Calculated properties

- reaction Ru(tmm)(CO)3* → Ru(CO)3* + tmm* on Ru(10-15) precovered with 2.4 tmm per nm², 1.69 nm² cell, tmm: trimethylenemethane: optB88-vdW//rev-vdW-DF2 (remark: the same calculation in rev-vdW-DF2 missed its lab check on clean surfaces' barriers; the barrier may be far too high, as the path may not begin at the reactant's lowest pose; the clean surface's value is doubtful) ETS(covered) − ETS(clean), both relative to the gas phase 2.08 eV
- RuO₄ on unpassivated CoSi₂(111), Si-Co-Si trilayer-terminated, coverage 0.91 per nm², intact: r²SCAN+rVV10 (remark: partly dissociated, with a bond stretched by over 18%; at best metastable, as a reacted form is lower in r2SCAN+rVV10; a bond of the surface opens) net Bader charge of the adsorbate -3.93 e, ΔΦ 0.35 eV, size of the Hirshfeld-partitioned spin moment on the adsorbed species 2.29 Bohr magnetons
- the gas-phase ligand exchange W(CH3)6 + Si2H6 → WH(CH3)5 + CH3SiH2SiH3: transition-state theory with Eckart tunneling on r²SCAN-D4//ωB97X-D3(BJ) (remark: not checked against measurements) log10 of the bimolecular rate constant in cm³/(molecule·s) at 100 °C (high-pressure limit) -24.5, log10 of the bimolecular rate constant in cm³/(molecule·s) at 200 °C (high-pressure limit) -22.7, log10 of the bimolecular rate constant in cm³/(molecule·s) at 300 °C (high-pressure limit) -21.5, log10 of the bimolecular rate constant in cm³/(molecule·s) at 400 °C (high-pressure limit) -20.7
- slab of Ge(111) whose top-layer atoms are each capped with one H, etch step (*Ge)GeH(OH)2 + HF(g) → *GeH + GeHF(OH)2(g) (HF breaking the last Ge-Ge back bond), 1.25 nm² cell: r²SCAN+rVV10 (remark: this method missed its lab check on barriers) activation energy Ea with respect to the adsorbed reactant state 1.85 eV, energy of the transition state with respect to the infinitely separated reactants 1.27 eV, reverse barrier from the adsorbed products 1.61 eV
- 2H-WS2 [P63/mmc], vacancy of W, net spin 0 μB at charge 0 and 1 μB at charge -1: HISS generalized coordinate change ΔQ, charge states 0/-1 1.52 amu^½ Å, largest single-atom relaxation between charge states 0 and -1 0.06 Å
- β-Si₃N₄(10-10) surface terminated with 4.5 NH₂ and 4.5 NH per nm², band of the rock of NH2 bonded to Si (6 modes per cell) at the reacting site before the step N-H* + HfCl4 → N-HfCl3* + HCl, 1.3 nm² cell: rev-vdW-DF2 (remark: not checked against measurements) infrared intensity per cell for polarization perpendicular to the surface 1.2 km/mol
- GaP (F-43m) with S on 6.25% of the P sites (1.5×10²¹ cm⁻³), periodic array of neutral dopants, at the undoped r2SCAN lattice: r²SCAN (remark: not checked against measurements) SOC-induced change in EF − E_CBM (undoped host, rigid-band approximation, same electron concentration) 0.000 eV
- interstitial H in the subsurface of Al/Ru-terminated RuAl(110), the most weakly bound atom of an adsorbed layer of 10.5 H atoms/nm² (8 per cell), with the others left on the surface, most stable site 2.15 to 4.3 Å deep: RPBE on rescaled rev-vdW-DF2 geometries (remark: the same calculation in rev-vdW-DF2 missed its lab check on pure metals) relative energy vs. surface H 0.89 eV
- the reaction SiH3CH3* → CH3* + SiH3* on Ni/Si-terminated NiSi(111) precovered with 1.9 Me-amd per nm², 1.54 nm² cell, Me-amd: N,N'-dimethylacetamidinate: r²SCAN+rVV10//rev-vdW-DF2 (remark: not checked against measurements; the layer rearranges into a higher form than its reference, and a lower one may exist; the search may have missed a lower arrangement of the layer) reaction energy with each species adsorbed separately -0.61 eV
- monoclinic hafnium(IV) oxide [P2₁/c], vacancy–Ca complex (VO–CaHf), on the O site with 3 Hf neighbours at a mean 2.08 Å, net spin 1 μB at charge -1 and 0 μB at charge -2, in a metastable form at charge -2: DD-r²SCAN generalized coordinate change ΔQ, charge states -1/-2 2.67 amu^½ Å, largest single-atom relaxation between charge states -1 and -2 0.13 Å
- amorphous Ga-Zn oxide (Ga:Zn = 1:5), Ga atom (bonded to 5 O; 3.94 Å from the defect) at interstitial H (charge -1; as a hydroxyl; nearest metals Zn at 2.5 Å, Zn at 2.5 Å, Zn at 3.3 Å, Zn at 3.4 Å and Zn at 3.6 Å): r²SCAN (remark: not checked against measurements; a learned potential made the glass; it may ionize in a larger cell; metals trap two of the electrons, and in HSE06 such forms are almost never as stable as charge +1; without the cell's charged background, about 0.2 eV higher per unit of positive charge; with the core hole its sign may differ) initial-state contribution to the Ga 1s binding energy shift from the average over Ga atoms in the defect-free film 0.12 eV, initial-state ΔBE(Ga 1s) vs. the same atom without the defect -0.03 eV
- vanadium(III) nitride (VN) [P-6m2], substitutional Ir impurity at the vanadium site (Ir_V): r²SCAN (remark: not checked against measurements) heat of solution of iridium (references: bulk Ir and bulk V) 5.35 eV
- clean (111) surface of copper, C atom (bonded to 3 H and C) of intact adsorbed C2H5, coverage 1.14 per nm²: RPBE ΔSCF on r²SCAN+rVV10 geometries (remark: not checked against measurements) EB(C 1s) + Φ(adsorbate-free surface) − EB(C 1s of C bonded to 4 H in gas-phase CH₄) -1.80 eV
- amorphous indium-zinc oxide (2:1 In:Zn), In atom (with a share of the trapped electrons; neighbours O at 2.07, 2.14 and 2.22 Å; nearest metal Zn at 2.58 Å; 1.84 Å from the defect) at an O vacancy (charge 0; the missing O was bonded to 3 In and 1 Zn; nearest metals Zn at 1.8 Å, In at 1.8 Å, In at 2.5 Å, In at 2.7 Å and Zn at 3.8 Å): r²SCAN ΔSCF (remark: not checked against measurements; a learned potential made the glass) ΔBE(In 3d) relative to the In mean in the defect-free film -0.55 eV
- reactant complex of the gas-phase ligand exchange Ni(tmeda)Cl2 + AlI3 → Ni(tmeda)ClI + AlClI2, triplet; tmeda: tetramethylethylenediamine: ωB97X-D3(BJ) entropy relative to the separated reactants at 298 K and 1 bar -184.3 J/(mol K), net charge of the first reactant fragment from Hirshfeld population analysis 0.37 e, sum of atomic spin populations over the first reactant 2.00
- fluorinated wurtzite-phase ZnO(10-10) carrying 11.9 F/nm², O atom (in C5H7O2; bonded to C, and to 2 Zn of the surface) of reacted acetylacetone (enol) (split into C5H7O2 (on Zn) and H (on O)), coverage 0.75 per nm²: r²SCAN+rVV10 (remark: the surface is metastable, as it has a lower form; other products may be lower) bonded O–C distance 1.29 Å, shortest O(adsorbate)–Zn(surface) bond length 2.08 Å, distance from O to the farthest surface Zn atom bonded to it 2.13 Å, vertical position with respect to the top non-H surface atom prior to adsorption -0.7 Å
- amorphous In-Zn oxide (In:Zn = 5:1), 14 O atoms (those within 4 Å of the defect) at an O vacancy holding one H (charge +1; as H on metal; the missing O was bonded to 4 In; nearest metals In at 2.0 Å, In at 2.3 Å, In at 2.5 Å, In at 2.9 Å and Zn at 3.4 Å): r²SCAN (remark: not checked against measurements; a learned potential made the glass; without the cell's charged background, about 0.2 eV higher per unit of positive charge) initial-state contribution to the mean oxygen 1s binding-energy shift from the same atoms in the absence of the defect 0.09 eV
- Sb substituting for Si at the metastable form of the coincidence interface of Si-terminated NiSi2(111) with N-terminated TiN(111), one solute atom per 0.88 nm², matched at 7:12 surface cells, rotated by 10.9°, TiN strained by -2.8% and -2.8%: r²SCAN (remark: this method missed its lab check; an idealized interface, with no sites tried inside the TiN; the clean interface may be only metastable; the fracture surfaces are metastable; the conductor would break within itself first) free-surface minus interface segregation energy per solute atom (Rice-Wang, negative = embrittling), with the solute on the NiSi₂ fracture surface -2.01 eV, areal change in work of separation caused by the solute (negative if embrittling), solute on the NiSi₂ fracture surface -0.37 J/m2
- a bilayer of α-In2Se3-type In2Te3 (fourfold side down) on α-In2Se3-type In2Te3 (fourfold side up) in AcBbA BaAcB stacking, sites lettered from the bottom, anions in capitals: LDA (remark: not checked against measurements) calculated energy band gap 0.43 eV
- amorphous In-Ga-Zn oxide (In:Ga:Zn = 4:1:1), O atom (bonded to 3 In and 1 Zn; 2.77 Å from the defect) at an O vacancy holding two H (charge +2; as one H on metal and a hydroxyl; the missing O was bonded to 3 In and 1 Zn; nearest metals In at 2.1 Å, In at 2.3 Å, Zn at 2.3 Å, In at 2.6 Å and Ga at 3.3 Å): HSE06 on r²SCAN geometries (remark: such values missed their lab check; a learned potential made the glass) C_Q (e²qQ/h) of ¹⁷O 2.42 MHz
- amorphous SiO₂ surface bearing 1.4 free OH groups per square nanometer, etch step (*O)2Si(OH)2 + H2O(g) → (*O)Si(OH)3 + *OH (H2O breaking the Si-O back bond; once the site has reacted with 1 H2O), at the Si that starts bonded to O at 1.61, O at 1.62, O at 1.63 and O at 1.63 Å, whose 1.63 Å bond breaks, 1.45 nm² cell: HSE06-D3(BJ)//r²SCAN+rVV10 with a ωB97M-V cluster correction (remark: r2SCAN+rVV10 missed its lab check on barriers; a higher saddle may lie on the way; one patch of a glass that a learned potential made; one site of one small amorphous model; the surface is metastable, as it has a lower form) activation energy Ea with respect to the adsorbed reactant state 1.48 eV, energy of the transition state with respect to the infinitely separated reactants 0.89 eV, Ea (reverse) 1.08 eV
- cubic gallium monoarsenide, Ta at an interstitial site (Taᵢ), net spin 3 μB at charge +2 and 2 μB at charge +1: HSE06 (remark: such values missed their lab check) reorganization energy in charge state +2, from the optimized geometry of charge state +1 0.20 eV, electron–phonon coupling strength (Huang–Rhys factor) in charge state +2, from the geometry of charge state +1 14, ħΩ (charge +2, +2/+1 configuration coordinate) 14 meV, reorganization energy in charge state +1, from the optimized geometry of charge state +2 0.19 eV, electron–phonon coupling strength (Huang–Rhys factor) in charge state +1, from the geometry of charge state +2 11, ħΩ (charge +1, +2/+1 configuration coordinate) 16 meV
- corundum-type gallium sesquioxide, substitutional Mn impurity at the Ga site (MnGa), charge +1, 3 unpaired electrons: PBEsol on-site spring constant k_min of manganese in the most compliant direction 25.3 eV/Å², on-site force constant of Mn along the intermediate principal axis 27.5 eV/Å², on-site force constant of Mn along the stiffest direction 27.5 eV/Å²
- w-aluminium nitride, Ti–Hf complex (TiAl–HfAl), charge -1, spin 3/2, about C1 symmetry, nucleus: Al with 4 N at 1.80 to 1.91 Å, 3.2 Å from the atom with the most spin: HSE06 (remark: the ground state is unsure) ²⁷Al quadrupolar coupling constant 4.35 MHz, η_EFG 0.82, ∫(ρ↑ − ρ↓) dV over the atom's Voronoi cell 0.015 electrons, s contribution to the site's PAW-sphere spin magnetisation 0.006 electrons, local p-channel spin population (PAW-sphere projection) 0.007 electrons, d-orbital spin population in the atom's PAW sphere 0.002 electrons
- first transition state (TS1) for HF₂⁻ attack on Al(OH)F(H₂O)-OAl(OH)₂(H₂O) (a cluster representing Al₂O₃) leading to Al–O bond rupture in water, 3 further explicit waters, etchant at 1 mol/L, a path on which the metal first binds the new group; at this point: Al-F forms: B3LYP-D4/C-PCM interatomic distance r(Al-O) for the bond to the departing group 1.791 Å, unsigned wavenumber of the imaginary mode 91 cm-1, length of the partially formed Al-F bond 2.645 Å, bond angle between the attacking and departing groups 80 °
- gas-phase dissociative ionization e⁻ + As(NH2)(OtBu)2 → As(OtBu)2⁺ + NH2 + 2 e⁻: r²SCAN-D4//ωB97X-D3(BJ) (remark: not checked against measurements) thermochemical threshold at 0 K 9.24 eV
- isolated Sn adatom on Rh(110): transition-state theory on r²SCAN+rVV10 with PBEsol's prefactor (remark: this method missed its lab check on barriers; the slab's magnetism may be an artefact; the prefactor is assumed, and may be tenfold off) per-path rate constant for adatom exchange with a surface atom at 25 °C 0.15 s⁻¹, per-path rate constant for adatom exchange with a surface atom at 100 °C 64 s⁻¹, per-path rate constant for adatom exchange with a surface atom at 250 °C 62000 s⁻¹, per-path rate constant for adatom exchange with a surface atom at 400 °C 2.8e+06 s⁻¹
- cubic BN (F-43m) containing 1.3×10²¹ cm⁻³ substitutional Be on B sites (1.56% site fraction), periodic array of neutral dopants, at the undoped r2SCAN lattice, no spin-orbit coupling: TASK on r²SCAN geometries (remark: the same calculation in HSE06 missed its lab check) rigid-band m*_opt of the dopant-free host at matched hole concentration 0.672 m_0, unscreened plasma energy of the undoped host in the rigid-band approximation at the same hole concentration 1.65 eV
- alpha-calcium difluoride, vacancy-mediated Zn diffusion on the Ca sublattice, path: the lowest for long-range travel, charge -2: PBEsol (remark: a rival form or path lies close; not checked against measurements) migration volume ΔVm = ∂Em/∂P 13.3 Å^3, dE_m/dε for in-plane biaxial strain, (001) plane (ε > 0 in tension, min. over orientations) -167 meV/%, highest slope of migration energy vs. tensile biaxial strain in the (001) plane among hop orientations -33 meV/%, minimum strain derivative of the migration barrier over orientations, uniaxial stress along [110] (tensile strain positive) -69 meV/%, largest (most positive) strain coefficient of the migration energy among orientations, under uniaxial tension along [110] 42 meV/%
- Si2CN4 [Aea2], interstitial W: HSE06 (remark: a lower state may be missing; spin-orbit coupling matters here, and is left out; less sure for a partly filled d or f shell; the carriers may be the host's own; a charge may not be stable; the host's gap may be too narrow; this method missed its lab check) triple donor level (3+/2+) above Ev 0.38 eV, triple donor level (3+/2+) below Ec 5.40 eV, transition level (-/3-) above Ev 5.07 eV, transition level (-/3-) below Ec 0.72 eV
- amorphous hydrogenated carbon (a-C:H) containing 36 at.% hydrogen (C₉₆H₅₄ model), reaction C-C + HBr → C-Br + H-C of one molecule with one C-C bond, at one 1.58 Å bond picked for a low transition state, with the attacked C bonded to 4 C, and the leaving C to 1 H and 2 C at angles of 110° and 125° to the bond: r²SCAN+rVV10 (remark: not checked against measurements; the glass is a bond-switching model; the molecule is no longer intact at the start) energy of the pre-reaction complex relative to the gas-phase molecule and the bare glass -1.55 eV
- amorphous In-Ga-Zn-O (In:Ga:Zn = 3:1:1), In atom (bonded to 6 O; 3.47 Å from the defect) at an O vacancy (charge 0; the missing O was bonded to 1 In and 2 Ga; nearest metals In at 1.4 Å, Ga at 1.8 Å, Ga at 2.3 Å, In at 3.5 Å and In at 3.5 Å): r²SCAN (remark: not checked against measurements; a learned potential made the glass; it may ionize in a larger cell; with the core hole its sign may differ) initial-state contribution to the In 1s binding energy shift from the average over In atoms in the defect-free film -0.43 eV, initial-state ΔBE(In 1s) vs. the same atom without the defect 0.03 eV